Simulation summary

formula; symmetry; functional; computed energy gap [eV]
monoclinic Hg5Cl4 (mercury chloride); C2/m, no. 12; HSE06 hybrid DFT; 2.44
rhombohedral NaPaO3 (sodium protactinium oxide); R-3, no. 148; GGA-PBEsol; 3.39